Formula, System, Theory, Remark, Result
a free-standing (-111) film of 4 cation layers cut from monoclinic (P21/c) HfO2, bare, r2SCAN+rVV10, this method missed its lab check, "(d_1,2 − d_bulk)/d_bulk for cation planes numbered from the surface (mean over both sides of the slab) 0.6 %; (d_2,3 − d_bulk)/d_bulk for cation planes numbered from the surface (mean over both sides of the slab) 0.2 %"
"substrate-free Hf₀.₅Zr₀.₅O₂ film with a thickness of 5 cation layers, cut parallel to the (111) plane of the polar Pca21 crystal", "Ps along c, interleaved Hf and Zr atomic layers, each surface carrying 2 H₂O and the positive one donating 1 H⁺ to the negative one, counts per 45 Å² cell", r2SCAN+rVV10, not checked against measurements, expansion (+) or contraction (−) of the 1–2 cation layer spacing relative to bulk (numbering starts at the face the polarization points toward) 0.1 %; expansion (+) or contraction (−) of the 2–3 cation layer spacing relative to bulk (numbering starts at the face the polarization points toward) -0.3 %; expansion (+) or contraction (−) of the 3–4 cation layer spacing relative to bulk (numbering starts at the face the polarization points toward) 0.0 %; expansion (+) or contraction (−) of the 4–5 cation layer spacing relative to bulk (numbering starts at the face the polarization points toward) 0.5 %
"substrate-free ZrO₂ film with a thickness of 2 cation layers, cut parallel to the (001) plane of the polar Pca21 crystal", "polar axis: c, cell area: 27 Å², adsorbed H₂O: 2 per face, H⁺ moved from positive to negative face: 1", r2SCAN+rVV10, not checked against measurements, expansion (+) or contraction (−) of the 1–2 cation layer spacing relative to bulk (numbering starts at the face the polarization points toward) -0.5 %